DFT results

r2SCAN+rVV10 predicts that the reaction Mg (adatom) + Ga (top layer) → Mg (top layer) + Ga (adatom) (incorporation of an adatom) on GaSb(110) surface without adsorbates (1.58 nm² cell) (remark: not checked against measurements; includes a rearrangement of the surface) has an incorporation energy (negative if favorable) of -0.29 eV.